Compound	Space group	Case	Theory	Remark	Surface energy per unit area [J/m^2]
Fe5Al2	R-3m, rhombohedral	(0001) facet, t_film = 11.6 Å	MEAM (force field)	-	1.8
ScZr2Co	Pnma, orthorhombic	(001) facet, t_film = 8.5 Å	r2SCAN meta-GGA	-	1.8
Li2MgIn	Fm-3m, cubic	(110) facet, t_film = 11.7 Å	r²SCAN+SOC	doubtful: it includes the strain energy of another functional's geometry	0.7
Pd5In2Ge	Pbam	(100) surface, 8.4 Å film	GGA-PBEsol	-	1.2
Cd2OS	I-42d, tetragonal	(110) facet, t_film = 3.9 Å	SevenNet-l3i5 (machine-learned potential)	-	0.3
Ti2AlN MAX phase	-	(10-10) facet, t_film = 12.8 Å	HSE06 hybrid DFT	doubtful: it includes the strain energy of another functional's geometry	2.9
MoNi2Si2	P4/mbm, tetragonal	(100) facet, t_film = 16.8 Å	DFT-LDA	doubtful: it includes the strain energy of another functional's geometry	2.7
HfNiGa	P-62m, hexagonal	(10-10) facet, t_film = 11.8 Å	GGA-PBEsol	-	2.4
InSn3Se4	P4/mmm, tetragonal	(110) facet, t_film = 14.8 Å	r²SCAN+SOC	doubtful: it includes the strain energy of another functional's geometry	0.2
NaBaAgSnSe4	I-4, tetragonal	(100) facet, t_film = 11.1 Å	GGA-PBEsol	-	0.3
CaRhBi2	P4/nmm, tetragonal	(101) facet, t_film = 8.2 Å	rev-vdW-DF2	doubtful: it includes the strain energy of another functional's geometry	0.6
Nb8Ru	I4/mmm, tetragonal	(101) facet, t_film = 6.1 Å	WC	doubtful: it includes the strain energy of another functional's geometry	3.0
Rh2Co3	R-3m, rhombohedral	(10-11) facet, t_film = 6.7 Å	r2SCAN meta-GGA	-	2.4
Zr4Sn2CN	P-3m1, trigonal	(11-20) facet, t_film = 5.0 Å	PET-OMAD-S (machine-learned potential)	-	1.9
PdAg3	P6_3/mmc, hexagonal	(0001) facet, t_film = 11.6 Å	r²SCAN+D3(BJ)	-	1.4
NbNi2Al	P4/mmm	(110) surface, 9.8 Å film	GGA-PBEsol	-	2.2
Sc3AuO6	P-1, triclinic	(100) facet, t_film = 6.4 Å	GGA-PBEsol	-	1.3
NbFeGe	Pnma, orthorhombic	(010) facet, t_film = 7.6 Å	HSE06 hybrid DFT	doubtful: it includes the strain energy of another functional's geometry	0.6
LaPdCuSn2	P21/m	(010) surface, 13.4 Å film	AM05	doubtful: it includes the strain energy of another functional's geometry	1.2
KSrBr3	Cmcm, orthorhombic	(110) facet, t_film = 12.6 Å	r²SCAN+rVV10	-	0.4
MgAuZn2	I4/mmm	(100) surface, 10.1 Å film	r²SCAN+SOC	-	1.1
TiAg2Cu3Al4	Cm, monoclinic	(010) facet, t_film = 4.1 Å	r²SCAN+D3(BJ)-ATM	-	1.3
Y8Zn2In	C2/m, monoclinic	(110) facet, t_film = 14.4 Å	PET-OMAD-S (machine-learned potential)	-	1.0
Sc4GeS3	I4/mmm, tetragonal	(100) facet, t_film = 10.5 Å	HSE06 hybrid DFT	doubtful: it includes the strain energy of another functional's geometry	0.6